Calculated properties

- O$_8$Sr$_2$Zr$_3$ in C2/m: HSE06 calculated minimum vertical band gap 5.760 eV, reciprocal of the direction-averaged inverse hole effective mass 2.138 m_0
- AlGaS2Te in Imm2: r2SCAN energy difference ΔE with respect to the Pmm2 ordered configuration -0.009 meV per atom
- BiLu$_4$P$_3$ in Pm$\bar{3}$m: HSE06 V/N 24 Å3/atom
- C$_{10}$H$_{15}$N$_3$S$_8$ in P1: SevenNet-0+D3(BJ) (machine-learned potential) (remark: without LO-TO splitting) ω$_{max}$(Γ) 3153 cm⁻¹